Calculated properties

MoCl5 adsorbed on a full inhibitor layer of benzenethiol (bound by PhSH → C6H5S* + ½ H2; 2.0 per nm²) on bare tungsten(110) (1.48 nm² surface unit cell, gas-phase pressure of 10 Pa) was studied in transition-state theory on rev-vdW-DF2//r2SCAN+rVV10 (remark: not checked against measurements; the inhibitors move aside, over an unknown barrier; with estimated vibrations), where its log10(equilibrium coverage) of the molecularly adsorbed species at 400 °C, as a fraction of sites and with reactions neglected equals 0.0.
Dicarbonyl(cyclopentadienyl)cobalt adsorbed on a full inhibitor layer of aniline (bound by aniline → C6H6N* + ½ H2; 2.0 per nm²), less one molecule per cell, on bare cobalt(0001) (1.47 nm² surface unit cell, gas-phase pressure of 10 Pa) was studied in transition-state theory on r2SCAN+rVV10 (remark: not checked against measurements; with estimated vibrations), where its log10(equilibrium coverage) of the molecularly adsorbed species at 250 °C, as a fraction of sites and with reactions neglected equals 0.0.
Within transition-state theory on rev-vdW-DF2//r2SCAN+rVV10, tetrakis(dimethylamido)hafnium adsorbed on a full inhibitor layer of 1-octanethiol (bound by OctSH + OH* → C8H17S* + H2O; 4.2 per nm²), less one molecule per cell, on amorphous HfO2 with 6.7×10¹⁴ OH/cm² (1.19 nm² surface unit cell, gas-phase pressure of 10 Pa) (remark: not checked against measurements; one patch of a glass that a learned potential made; with estimated vibrations) is found to have a log10(equilibrium coverage) of the molecularly adsorbed species at 250 °C, as a fraction of sites and with reactions neglected of -9.4.
Bis(ethylcyclopentadienyl)ruthenium adsorbed on a full inhibitor layer of 2,2,6,6-tetramethyl-3,5-heptanedione (enol) (bound by Hthd → C11H19O2* + ½ H2; 1.7 per nm²), less one molecule per cell, on TiN (100), bare (1.78 nm² surface unit cell, gas-phase pressure of 10 Pa) was studied in transition-state theory on r2SCAN+rVV10 (remark: not checked against measurements; with estimated vibrations), where its log10(equilibrium coverage) of the molecularly adsorbed species at 250 °C, as a fraction of sites and with reactions neglected equals -1.8.
Within transition-state theory on optB88-vdW//r2SCAN+rVV10, tetrakis(dimethylamido)hafnium adsorbed on a full inhibitor layer of (dimethylamino)dimethyl(octyl)silane (bound by SiMe2(nOct)(NMe2) + H* → SiC10H23* + C2H7N; 2.8 per nm²), less one molecule per cell, on amorphous SiO2 with 4.1 OH per nm² (1.45 nm² cell, gas at 10 Pa) (remark: not checked against measurements; a better pose may have been missed; one patch of a glass that a learned potential made; the reference layer relaxed to a lower form; the slab has a lower form; with estimated vibrations) is found to have a log10(equilibrium coverage) of the molecularly adsorbed species at 250 °C, as a fraction of sites and with reactions neglected of -4.9.
Within transition-state theory on r2SCAN+rVV10, MoO2Cl2 adsorbed on a full inhibitor layer of (dimethylamino)trimethylsilane (bound by SiMe3(NMe2) → SiC5H14N* + ½ H2; 2.2 per nm²) on bare Ru(10-10) (0.92 nm² cell, gas at 10 Pa) (remark: not checked against measurements; r2SCAN+rVV10's magnetism here may be an artefact; with estimated vibrations) is found to have a log10(equilibrium coverage) of the molecularly adsorbed species at 400 °C, as a fraction of sites and with reactions neglected of 0.0.
Bis(ethylcyclopentadienyl)ruthenium adsorbed on a full inhibitor layer of bis(dimethylamino)dimethylsilane (bound by SiMe2(NMe2)2 + H* → SiC4H12N* + C2H7N; 2.0 per nm²), less one molecule per cell, on a-MoO3 surface (4.1 OH nm⁻²) representing the native oxide of molybdenum (1.46 nm² surface unit cell, gas-phase pressure of 10 Pa) was studied in transition-state theory on optB88-vdW//r2SCAN+rVV10 (remark: not checked against measurements; one patch of a glass that a learned potential made; the adsorbed precursor is ionized, so this holds only at about one per cell; with estimated vibrations), where its log10(equilibrium coverage) of the molecularly adsorbed species at 250 °C, as a fraction of sites and with reactions neglected equals -2.6.
Within transition-state theory on r2SCAN+rVV10, bis(cyclopentadienyl)ruthenium adsorbed on amorphous Al2O3 with no terminating surface groups (1.11 nm² surface unit cell, gas-phase pressure of 10 Pa) (remark: includes a rearrangement of the surface; one patch of a glass that a learned potential made) is found to have a log10(equilibrium coverage) of the molecularly adsorbed species at 250 °C, as a fraction of sites and with reactions neglected of -2.6.
Bis(acetylacetonato)dioxomolybdenum adsorbed on bare copper(111) (1.48 nm² surface unit cell, gas-phase pressure of 10 Pa) was studied in transition-state theory on rev-vdW-DF2//r2SCAN+rVV10 (remark: this method missed its lab check on desorption), where its log10(equilibrium coverage) of the molecularly adsorbed species at 250 °C, as a fraction of sites and with reactions neglected equals -2.4.
H2 adsorbed on Cu2O(100) with 5.6 bridging OH per nm² (a model of copper's native oxide), carrying the product of O-H* + Mo(NMe2)4 → O-Mo(NMe2)3* + HNMe2 (1.43 nm² surface unit cell, gas-phase pressure of 10 Pa) was studied in transition-state theory on optB88-vdW//r2SCAN+rVV10 (remark: not checked against measurements), where its log10(equilibrium coverage) of the molecularly adsorbed species at 250 °C, as a fraction of sites and with reactions neglected equals -8.4.
Within transition-state theory on rev-vdW-DF2//r2SCAN+rVV10, bis(ethylcyclopentadienyl)ruthenium adsorbed on a full inhibitor layer of butanethiol (bound by BuSH → C4H9S* + H*; 4.4 per nm²), less one molecule per cell, on bare NiSi(010), in the setting Pnma, whose b is the shortest axis (1.13 nm² cell, gas at 10 Pa) (remark: not checked against measurements; a better pose may have been missed; the reference layer relaxed to a lower form; the slab has a lower form; with estimated vibrations) is found to have a log10(equilibrium coverage) of the molecularly adsorbed species at 250 °C, as a fraction of sites and with reactions neglected of -9.7.
Within transition-state theory on rev-vdW-DF2//r2SCAN+rVV10, tetrakis(dimethylamido)hafnium adsorbed on a full inhibitor layer of acetylacetone (enol) (bound by Hacac + OH* → C5H7O2* + H2O; 2.5 per nm²) on disordered RuO2 layer on Ru(0001), with 3.8 OH per nm² (a model of ruthenium's native oxide) (1.57 nm² cell, gas at 10 Pa) (remark: not checked against measurements; its electronic state is in doubt; one patch of a glass that a learned potential made; with estimated vibrations) is found to have a log10(equilibrium coverage) of the molecularly adsorbed species at 250 °C, as a fraction of sites and with reactions neglected of -8.2.
Within transition-state theory on rev-vdW-DF2//r2SCAN+rVV10, H2 adsorbed on β-Si3N4(0001) with 6.0 OH and 6.0 NH per nm², carrying the product of O-H* + Mo(PhEt)2 → O-Mo(PhEt)(PhEt·H)* (1.50 nm² surface unit cell, gas-phase pressure of 10 Pa) (remark: not checked against measurements; the reference surface relaxed to a lower form; the slab has a lower form) is found to have a log10(equilibrium coverage) of the molecularly adsorbed species at 250 °C, as a fraction of sites and with reactions neglected of -7.7.
Within transition-state theory on optB88-vdW//r2SCAN+rVV10, acetylacetone (enol) adsorbed on clean c-TaN(100), distorted (1.54 nm² surface unit cell, gas-phase pressure of 10 Pa) (remark: not checked against measurements; a structure isn't fully relaxed; its electronic state is in doubt; the ideal slab's distortion is peculiar to this cell) is found to have a log10(equilibrium coverage) of the molecularly adsorbed species at 250 °C, as a fraction of sites and with reactions neglected of 0.0.
Within transition-state theory on rev-vdW-DF2//r2SCAN+rVV10, HfCl4 adsorbed on a full inhibitor layer of aniline (bound by aniline + OH* → C6H6N* + H2O; 3.3 per nm²), less one molecule per cell, on hydroxylated hexagonal La2O3(0001), with 10.0 OH per nm² (1.20 nm² cell, gas at 10 Pa) (remark: not checked against measurements; the slab has a lower form; the surface has many forms, and lower ones may exist; with estimated vibrations) is found to have a log10(equilibrium coverage) of the molecularly adsorbed species at 250 °C, as a fraction of sites and with reactions neglected of -1.3.
Within transition-state theory on r2SCAN+rVV10, MoCl5 adsorbed on a full inhibitor layer of 3-hexyne (bound by hexyne + H* → C6H11*; 2.7 per nm²) on amorphous WO3 with 4.1 OH per nm² (a model of tungsten's native oxide) (1.46 nm² cell, gas at 10 Pa) (remark: not checked against measurements; one patch of a glass that a learned potential made; with estimated vibrations) is found to have a log10(equilibrium coverage) of the molecularly adsorbed species at 400 °C, as a fraction of sites and with reactions neglected of -7.8.